Calculated properties

r²SCAN gives sulfur substituted for silicon at the (131) twin boundary in C54-structured TiSi₂ (substituting on the most open Si site, one solute atom per 0.73 nm², with a the shortest axis and c the longest) (remark: not checked against measurements) an energy change on moving the solute from a substitutional site in bulk TiSi₂ to the segregation site of 0.22 eV.